{"formula": "LT-TiPtGe", "xc": "HSE06 + SOC", "undoped conductivity over relaxation time (900 K) [×10¹⁸ per Ω m s]": 0.0015}
{"formula": "NiHf2S4", "sg": "Cm", "xc": "HSE06 + SOC", "undoped conductivity over relaxation time (600 K) [×10¹⁸ per Ω m s]": 0.0017, "undoped conductivity over relaxation time (900 K) [×10¹⁸ per Ω m s]": 0.054}
{"formula": "CaAl2Si2-type BaCd2As2", "sg": "P-3m1", "xc": "HSE06 + SOC", "undoped conductivity over relaxation time (600 K) [×10¹⁸ per Ω m s]": 0.00055, "undoped conductivity over relaxation time (900 K) [×10¹⁸ per Ω m s]": 0.021}
{"formula": "orthorhombic LaS2", "xc": "HSE06 + SOC", "undoped conductivity over relaxation time (a, 600 K) [×10¹⁸ per Ω m s]": 3.3e-05, "undoped conductivity over relaxation time (b, 600 K) [×10¹⁸ per Ω m s]": 1.2e-05, "undoped conductivity over relaxation time (c, 600 K) [×10¹⁸ per Ω m s]": 2.6e-05}
{"formula": "SrAgSeF", "sg": "P4/nmm", "xc": "HSE06 + SOC", "undoped conductivity over relaxation time (a, 900 K) [×10¹⁸ per Ω m s]": 3.2e-05, "undoped conductivity over relaxation time (c, 900 K) [×10¹⁸ per Ω m s]": 1.6e-05}
{"formula": "Ba3SrBi2O9", "sg": "P-3m1", "xc": "HSE06 + SOC", "undoped conductivity over relaxation time (900 K) [×10¹⁸ per Ω m s]": 0.0017}
{"formula": "MgP2", "sg": "Cmce", "xc": "HSE06 + SOC", "undoped conductivity over relaxation time (a, 600 K) [×10¹⁸ per Ω m s]": 8.8e-06, "undoped conductivity over relaxation time (b, 600 K) [×10¹⁸ per Ω m s]": 1.3e-05, "undoped conductivity over relaxation time (c, 600 K) [×10¹⁸ per Ω m s]": 7.9e-06}
{"formula": "ReP3", "sg": "Pnma", "xc": "HSE06 + SOC", "undoped conductivity over relaxation time (c, 300 K) [×10¹⁸ per Ω m s]": 0.00049, "undoped conductivity over relaxation time (c, 600 K) [×10¹⁸ per Ω m s]": 0.070, "undoped conductivity over relaxation time (c, 900 K) [×10¹⁸ per Ω m s]": 0.52}
{"formula": "WMo2Se2S4", "sg": "P3m1", "xc": "r2SCAN + SOC", "remark": "The undoped crystal's own electrons and holes change the coefficient by 10 μV/K or more up to 10¹⁹ per cm³ at 900 K, and the second set's often at heavier doping and lower temperature too. Those values hang on the gap, and on giving electrons and holes the same relaxation time. r2SCAN usually makes a gap too narrow. HSE06 gives these bands a gap of 1.08 eV", "undoped conductivity over relaxation time (c, 600 K) [×10¹⁸ per Ω m s]": 0.00033, "undoped conductivity over relaxation time (c, 900 K) [×10¹⁸ per Ω m s]": 0.0064}
{"formula": "AgMnO4", "sg": "P21/c", "xc": "r2SCAN + SOC", "remark": "The undoped crystal's own electrons and holes change the coefficient by 10 μV/K or more up to 10¹⁸ per cm³ at 600 K and up to 10²⁰ at 900 K, and the second set's often at heavier doping and lower temperature too. Those values hang on the gap, and on giving electrons and holes the same relaxation time. r2SCAN usually makes a gap too narrow. HSE06 gives these bands a gap of 1.41 eV", "undoped conductivity over relaxation time (300 K) [×10¹⁸ per Ω m s]": 4.3e-06}
{"formula": "Ba5Bi2OTe", "sg": "P4/mmm", "xc": "HSE06 + SOC", "undoped conductivity over relaxation time (300 K) [×10¹⁸ per Ω m s]": 0.00053, "undoped conductivity over relaxation time (600 K) [×10¹⁸ per Ω m s]": 0.063, "undoped conductivity over relaxation time (900 K) [×10¹⁸ per Ω m s]": 0.38}
{"formula": "Ba3Al2P4", "sg": "Pnma", "xc": "HSE06 + SOC", "undoped conductivity over relaxation time (900 K) [×10¹⁸ per Ω m s]": 3.1e-05}
{"formula": "wurtz-kesterite Li2ZnSnSe4", "xc": "r2SCAN + SOC", "undoped conductivity over relaxation time (best conducting, 900 K) [×10¹⁸ per Ω m s]": 2.9e-05, "undoped conductivity over relaxation time (second, 900 K) [×10¹⁸ per Ω m s]": 2.3e-05, "undoped conductivity over relaxation time (third, 900 K) [×10¹⁸ per Ω m s]": 1.6e-05}
{"formula": "SrSnTa2O7", "sg": "I-4m2", "xc": "HSE06 + SOC", "undoped conductivity over relaxation time (600 K) [×10¹⁸ per Ω m s]": 2.2e-05}
{"formula": "Sr2Mg2As3", "sg": "C2/m", "xc": "r2SCAN + SOC", "remark": "The undoped crystal's own electrons and holes change the coefficient by 10 μV/K or more up to 10¹⁸ per cm³ at 600 K and up to 10¹⁹ at 900 K, and the second set's often at heavier doping and lower temperature too. Those values hang on the gap, and on giving electrons and holes the same relaxation time. r2SCAN usually makes a gap too narrow. HSE06 gives these bands a gap of 1.00 eV", "undoped conductivity over relaxation time (best conducting, 300 K) [×10¹⁸ per Ω m s]": 6.9e-06, "undoped conductivity over relaxation time (second, 300 K) [×10¹⁸ per Ω m s]": 3.4e-06}
{"formula": "SrYCuTe3", "sg": "Cmcm", "xc": "r2SCAN + SOC", "remark": "The undoped crystal's own electrons and holes change the coefficient by 10 μV/K or more up to 10¹⁹ per cm³ at 900 K, and the second set's often at heavier doping and lower temperature too. Those values hang on the gap, and on giving electrons and holes the same relaxation time. r2SCAN usually makes a gap too narrow. HSE06 gives these bands a gap of 0.97 eV", "undoped conductivity over relaxation time (a, 300 K) [×10¹⁸ per Ω m s]": 5.3e-06, "undoped conductivity over relaxation time (b, 300 K) [×10¹⁸ per Ω m s]": 1.7e-06}
{"formula": "Ga2S3", "sg": "Cm", "xc": "r2SCAN + SOC", "undoped conductivity over relaxation time (900 K) [×10¹⁸ per Ω m s]": 4.2e-05}
{"formula": "CuNb13O33", "sg": "C2/m", "xc": "HSE06 + SOC", "undoped conductivity over relaxation time (best conducting, 900 K) [×10¹⁸ per Ω m s]": 7.7e-05, "undoped conductivity over relaxation time (second, 900 K) [×10¹⁸ per Ω m s]": 1.6e-05}
{"formula": "TlHgAsS3", "sg": "Cmce", "xc": "HSE06 + SOC", "undoped conductivity over relaxation time (a, 900 K) [×10¹⁸ per Ω m s]": 1.8e-05, "undoped conductivity over relaxation time (b, 900 K) [×10¹⁸ per Ω m s]": 1.3e-05, "undoped conductivity over relaxation time (c, 900 K) [×10¹⁸ per Ω m s]": 4.1e-05}
{"formula": "AgCu(BF4)2", "sg": "P-3m1", "xc": "r2SCAN + SOC", "remark": "The undoped crystal's own electrons and holes change the coefficient by 10 μV/K or more up to 10¹⁹ per cm³ at 600 K and up to 10²⁰ at 900 K, and the second set's often at heavier doping and lower temperature too. Those values, of which some even have their sign reversed, hang on the gap, and on giving electrons and holes the same relaxation time. r2SCAN usually makes a gap too narrow. HSE06 gives these bands a gap of 3.28 eV; The holes are so heavy that they may hop rather than move in bands, which the calculation assumes", "undoped conductivity over relaxation time (600 K) [×10¹⁸ per Ω m s]": 0.00064}
{"formula": "lonsdaleite Ge", "xc": "HSE06 + SOC", "undoped conductivity over relaxation time (a, 300 K) [×10¹⁸ per Ω m s]": 0.0040, "undoped conductivity over relaxation time (a, 600 K) [×10¹⁸ per Ω m s]": 0.19, "undoped conductivity over relaxation time (a, 900 K) [×10¹⁸ per Ω m s]": 0.94, "undoped conductivity over relaxation time (c, 300 K) [×10¹⁸ per Ω m s]": 0.00059, "undoped conductivity over relaxation time (c, 600 K) [×10¹⁸ per Ω m s]": 0.047}
{"formula": "MoS2", "sg": "P63/mmc", "xc": "r2SCAN + SOC", "undoped conductivity over relaxation time (a, 600 K) [×10¹⁸ per Ω m s]": 3.3e-05, "undoped conductivity over relaxation time (c, 600 K) [×10¹⁸ per Ω m s]": 2e-05}
{"formula": "SrSn3Se4", "sg": "Pm", "xc": "r2SCAN + SOC", "remark": "The undoped crystal's own electrons and holes change the coefficient by 10 μV/K or more up to 10¹⁸ per cm³ at 900 K, and the second set's often at heavier doping and lower temperature too. Those values hang on the gap, and on giving electrons and holes the same relaxation time. r2SCAN usually makes a gap too narrow. HSE06 gives these bands a gap of 0.83 eV", "undoped conductivity over relaxation time (300 K) [×10¹⁸ per Ω m s]": 1.9e-06}
{"formula": "SnSiSe4", "sg": "P-42c", "xc": "HSE06 + SOC", "undoped conductivity over relaxation time (600 K) [×10¹⁸ per Ω m s]": 6.8e-05}